Crystal, Space group, Case, Method, Remark, N↑ − N↓ in the atom's Voronoi cell [electrons], s-projected spin magnetization within the atom's PAW sphere [electrons], PAW-sphere p spin population of the atom [electrons], d-orbital spin population in the atom's PAW sphere [electrons]
HfO2, Pca21, "N on O's site next to interstitial H, charge -1, spin 1/2, on the O site with 3 Hf at a mean 2.10 Å, about C1 symmetry, nucleus: Hf with 7 O at 2.06 to 2.26 Å, with the most spin", hybrid DFT (HSE06), this charge is never the stable one; the electron may be partly the host's own, 0.258, 0.002, 0.005, 0.210